formula	space group	case	theory	remark	result	observed
FeCoO2	P2/m	(100) plane strained biaxially by -1.5%	PBEsol	-	maximum site-projected spin moment 3.410 μ_B; strain energy 3.754 meV per atom; ⟨σ∥⟩ (tension positive) -4.269 GPa	-
FeNiO2	C2/m	+1% uniaxial strain along [010]	PBE+U	-	maximum site-projected spin moment 3.535 μ_B	-
CrF3	R-3c	spins ferromagnetic	rSCAN	-	maximum site-projected spin moment 2.857 μ_B	CrF3 (rhombohedral VF3 type, R-3c): ordered moment 3 μB (for Cr, neutron diffraction)
Cu2MnTlF7	C2/c	-	PBE+U	-	maximum site-projected spin moment 4.590 μ_B	-
Fe2PdNi	P3m1	at 5 GPa	PBEsol	doubtful: a reported test of magnetic order or of stability may not show what is said of it	maximum site-projected spin moment 2.651 μ_B	-
Mg2CdV2O8	P2_1/c	-	PBE+U	-	maximum site-projected spin moment 0.000 μ_B	-
Ca3Mn2O7	Cmcm	-3.6% biaxial strain in the (001) plane	r2SCAN	-	maximum site-projected spin moment 2.480 μ_B	-
Zr5NiSb3	P6_3/mcm	-	PBE	-	maximum site-projected spin moment 0.000 μ_B	-
K2Mn2Nb4O13	C2/m	-	r2SCAN	-	maximum site-projected spin moment 4.500 μ_B	-
EuNbF7	P2_1/m	-	PBE+U	-	maximum site-projected spin moment 6.710 μ_B	-
W2CrS6O3	Cmmm	-	PBEsol	doubtful	maximum site-projected spin moment 2.469 μ_B	-
Ba2VGe2O8	P4bm	-	PBE+U	-	maximum site-projected spin moment 1.040 μ_B	-